Calculated properties

formula; space group; case; functional; remark; result
SrNiSi2; -; (11-20) film, about 10 Å thick (on the ordered crystal's own axes); PBEsol; doubtful; density of states within about 0.2 eV of the Fermi level 0.502 states/eV per atom
SrLaAgSe3; C2/m; Y_La, site fraction 1/6; PBEsol; -; substitution energy 0.09 eV
MoNi9Ga2; P4/mmm; -; rev-vdW-DF2; -; density of states within about 0.4 eV of the Fermi level 0.709 states/eV per atom
K3InBr4; I4/mmm; (100) slab, 13.1 Å slab; r2SCAN+D3(BJ)-ATM; -; ionization energy 4.67 eV